DFT results

We ran scalar-relativistic PBE0 on a pair of neutral Li and O atoms in vacuum (lowest potential curve found, separated-atom asymptote set to zero) (remark: not checked against measurements) and found that its energy relative to the separated atoms at R = 0.6 Å is 40.06 eV, its energy relative to the separated atoms at R = 0.7 Å is 26.36 eV, its energy relative to the separated atoms at R = 0.8 Å is 16.50 eV, its energy relative to the separated atoms at R = 0.9 Å is 8.998 eV, its energy relative to the separated atoms at R = 1 Å is 3.965 eV and its energy relative to the separated atoms at R = 1.1 Å is 0.769 eV. When an isolated pair of neutral As and Cs atoms (lowest electronic state found, relative to the separate atoms) is calculated with scalar-relativistic LDA (remark: not checked against measurements), the energy relative to the separated atoms at R = 1.3 Å is 65.76 eV, the energy relative to the separated atoms at R = 1.4 Å is 44.48 eV, the energy relative to the separated atoms at R = 1.5 Å is 29.78 eV, the energy relative to the separated atoms at R = 1.6 Å is 19.67 eV, the energy relative to the separated atoms at R = 1.8 Å is 8.054 eV and the energy relative to the separated atoms at R = 2 Å is 2.762 eV.